Simulation summary

Within r2SCAN+rVV10, CdSrCs$_2$Br$_6$ (P2$_1$/c, No. 14) is found to have a maximum zone-center phonon frequency without the nonanalytic correction of 174 1/cm, a wavenumber of the most intense Raman band of 174 1/cm, a Raman scattering efficiency of the strongest peak above 50 cm⁻¹ of 21.1 10⁻⁹ per cm and steradian, a total Raman scattering efficiency above 50 cm⁻¹ (excluding LO modes) of 67.0 10⁻⁹ per cm and steradian and an integrated intensity of the dominant Raman line normalised to the sum over all lines above 50 cm⁻¹ (LO lines excluded) of 31 %. pyrite-type MgSe$_2$ (Pa$\bar{3}$, No. 205) was studied in r2SCAN+rVV10, where its mass per unit volume equals 4.53 g/cm³, its energy above the convex hull of competing phases equals -22 meV/atom and its cohesive energy equals 3.41 eV per atom. Within PBEsol, with HSE06's band energies, antifluorite Na$_2$Te is found to have a momentum scattering time of holes of 6 fs, a mobility of holes along the most favourable axis, computed using full matrix elements of 7 cm² V⁻¹ s⁻¹, a hole DOS effective mass from the HSE06 band structure of 2.57 m0, a thermopower magnitude at a hole density of 10¹⁸ cm⁻³ from the same model of 590 μV/K, a hole mobility weighted by the density-of-states effective mass to the power 3/2 of 27 cm² V⁻¹ s⁻¹ and a percentage of p-type resistivity from acoustic phonons of 5 %. AsSeI (P21/c) was studied in DD-r2SCANH with spin-orbit coupling, where its minimum direct energy gap less the fundamental gap with the dielectric-dependent hybrid DD-r²SCANH equals 0.05 eV.